DFT results

Compound	Case	Method	Remark	Result
C_O-F complex near the a-SiO2/a-InGaZnO4 interface	a-InGaZnO4 side of interface 1, d = 1.7 Å	DFT-HSE06	one site in one model; includes a wider rearrangement of the stack; an unsure charge correction; not checked against measurements	binding energy with respect to atomic F (positive = exothermic binding), q = +5 → +5 5.26 eV
an N dangling bond (backed by two Si and one Ga) with added F near the interface of Si3N4 on the polar faces of GaN	1.4 Å into the amorphous Si3N4 from interface 1, the Ga face, (0001), of GaN against Si3N4	HISS	one site in one model; the carrier is trapped on other atoms nearby; the site was built around H, so may be tight; a lower structure may be missing; not checked against measurements	binding energy with respect to atomic F (positive = exothermic binding), q = 0 → 0 1.47 eV; binding energy with respect to free atomic fluorine (positive if favorable) for a Fermi level at the GaN valence band edge 1.47 eV